Computed values

Crystal	Space group	Method	Result
Na4 Np3 Pa1 Se8	R-3m, rhombohedral	r²SCAN+rVV10	atomic volume 26.2 Å^3/atom
Au2 Pt1 Zn1	P4mm, tetragonal	r2SCAN	resistivity × MFP, worst axis 10.3 ×10⁻¹⁶ Ω m²
La1 Pd2 Sc2	I4/mmm, tetragonal	r2SCAN	principal EFG component Vzz at the La site 3.44 ×10²¹ V/m²; EFG asymmetry parameter η at the La site 0.00; absolute value of eQV_zz/h at the lanthanum nucleus 17.1 MHz; highest NQR transition frequency for La 3.67 MHz; principal EFG component Vzz at the Sc site 1.32 ×10²¹ V/m²; EFG asymmetry parameter η at the Sc site 0.00
Ge1 Pt1 Zr2	P21/m, monoclinic	r2SCAN	average Bader volume of Zr 14.5 Å3; average Bader volume of Pt 26.3 Å3; average Bader volume of Ge 22.3 Å3
Pa2 Pu1 Te6 Tl3	C2/m, monoclinic	HSE06	computed band gap Eg 0.00 eV
CaMg3Zn8	R3m	r2SCAN	reflectivity at 450 nm 80 %; reflectivity at 550 nm 75 %; reflectivity at 633 nm 74 %; reflectivity at 650 nm 74 %
In2 Pt1 Zr6	P-62m, hexagonal	r2SCAN	rigidity modulus 51.9 GPa; Young's modulus E 134 GPa; Poisson's ratio ν 0.29; crystal density 8.04 g/cm³; inverse volume compressibility 106 GPa; universal anisotropy 0.05
Al1 Si1 Sr1	P63/mmc, hexagonal	r2SCAN	average interband ε₂ between 800 and 2500 nm 8.0